DFT results

WF6 adsorption on the bare tetragonal-phase SrTiO3(001) slab, SrO termination, adsorbed without dissociation, 0.83/nm²
functional: rev-vdW-DF2//r2SCAN+rVV10
remark: not checked against measurements; the real surface's reconstruction is left out
adsorption energy, negative when adsorption is favourable: -4.06 eV

NiCp2 adsorbed on Ni/Si-terminated NiSi(111) precovered with 3.9 I per nm², 1.54 nm² cell
functional: optB88-vdW//rev-vdW-DF2
remark: the same calculation in rev-vdW-DF2 missed its lab check on clean surfaces
surface binding energy of the adsorbate, Eb (negative if bound): -1.50 eV
adsorption energy difference from the bare surface (positive if weaker): 0.41 eV

Cl* on F-precovered, Si-terminated tetragonal WSi2(112) (14.5 F/nm²), 1.24 nm² surface supercell
functional: r2SCAN+rVV10//rev-vdW-DF2
remark: the same calculation in rev-vdW-DF2 missed its lab check on clean surfaces; the surface itself rearranges; the layer rearranges into a lower form than its reference; the layer has a lower arrangement that the search missed; may include a further rebuilding of the surface
surface binding energy of the adsorbate, Eb (negative if bound): -2.84 eV

Hf(NMe2)4 adsorbed on β-Si3N4(10-10) with 4.5 NH2 and 4.5 NH per nm², adsorbed without dissociation, 0.76/nm²
functional: r2SCAN+rVV10
remark: not checked against measurements
adsorption energy, negative when adsorption is favourable: -1.19 eV

SiH3N(CH3)2 on Si-terminated Mo3Si(110) with 16.3 O atoms per nm² preadsorbed, 1.35 nm² surface supercell
functional: RPBE//rev-vdW-DF2
remark: the same calculation in rev-vdW-DF2 missed its lab check on clean surfaces; the surface itself rearranges; the layer rearranges into a lower form than its reference; it may split as it lands; the search may have missed a lower arrangement of the layer; may include a further rebuilding of the surface
surface binding energy of the adsorbate, Eb (negative if bound): -0.93 eV

NH3 coadsorbed with acac on Mo(110) (acac preadsorbed at 2.3 nm⁻²), 1.75 nm² cell, acac: acetylacetonate
functional: rev-vdW-DF2
remark: this method missed its lab check on clean surfaces; the layer has a lower arrangement that the search missed
surface binding energy of the adsorbate, Eb (negative if bound): -1.06 eV

N2 adsorbed on the (111) surface of Rh precovered with 2.5 Me-amd per nm², 1.57 nm² cell, Me-amd: N,N'-dimethylacetamidinate
functional: optB88-vdW//rev-vdW-DF2
remark: the same calculation in rev-vdW-DF2 missed its lab check on clean surfaces
surface binding energy of the adsorbate, Eb (negative if bound): -0.73 eV

MoI4* on Si-terminated tetragonal MoSi2(112) precovered with 16.9 Si*/nm², 1.24 nm² surface supercell
functional: RPBE//rev-vdW-DF2
remark: the same calculation in rev-vdW-DF2 missed its lab check on clean surfaces; the surface itself rearranges; the layer rearranges into a lower form than its reference; the layer has a lower arrangement that the search missed
surface binding energy of the adsorbate, Eb (negative if bound): -1.37 eV

Co(CO)4_ad on the mixed Co–Si termination of CoSi(100) already covered by Si adatoms at an areal density of 13.7 nm⁻², 1.17 nm² surface supercell
functional: rev-vdW-DF2
remark: this method missed its lab check on clean surfaces; the surface itself rearranges
surface binding energy of the adsorbate, Eb (negative if bound): -2.36 eV

SiF3CH3 adsorbed on the Si-terminated HfSi(210) surface (b < c < a)
functional: RPBE//rev-vdW-DF2
remark: the same calculation in rev-vdW-DF2 missed its lab check
surface binding energy of the adsorbate, Eb (negative if bound): 0.00 eV
reaction energy of formation from gaseous CH4, SiH4, HF and H2: -3.37 eV

CH3OH(ads) on O-precovered Ir(111) with an O areal density of 9.7 × 10^14 cm⁻², 1.03 nm² surface supercell
functional: r2SCAN+rVV10//rev-vdW-DF2
remark: the same calculation in rev-vdW-DF2 missed its lab check on clean surfaces; the layer rearranges into a higher form than its reference, and a lower one may exist; the search may have missed a lower arrangement of the layer
surface binding energy of the adsorbate, Eb (negative if bound): -0.86 eV
adsorption energy difference from the bare surface (positive if weaker): 0.04 eV

ZrCl4 adsorbed on fluorinated bixbyite In2O3(111), with 10.1 F per nm², coverage 0.56 per nm², intact
functional: HSE06-D3//r2SCAN+rVV10
remark: not checked against measurements; one of several forms of this termination; a bond of the surface opens
adsorption energy, negative when adsorption is favourable: -2.65 eV

O3/α-Al2O3(1-102) (clean surface), adsorbed without dissociation, 0.82/nm²
functional: r2SCAN+rVV10
remark: the gap nearly closes, so it's sensitive to the cell and method
adsorption energy, negative when adsorption is favourable: -1.38 eV

Ta(NMe2)5 adsorbed on bare Cu2O(111), adsorbed without dissociation, 0.81/nm²
functional: r2SCAN+rVV10
remark: not checked against measurements
adsorption energy, negative when adsorption is favourable: -2.44 eV

MeOH adsorbed on fluorinated hexagonal La2O3(0001), with 15.0 F per nm², adsorbed without dissociation, 0.83/nm²
functional: HSE06-D3//r2SCAN+rVV10
remark: not checked against measurements; one of several forms of this termination; the surface is metastable, as it has a lower form; a bond of the surface opens
adsorption energy, negative when adsorption is favourable: -0.76 eV

SiHCl3* on CsCl-structured RuSi(110), Ru/Si-terminated, precovered with 14.4 Si nm⁻², 0.97 nm² surface supercell
functional: RPBE//rev-vdW-DF2
remark: the same calculation in rev-vdW-DF2 missed its lab check on clean surfaces
surface binding energy of the adsorbate, Eb (negative if bound): 0.22 eV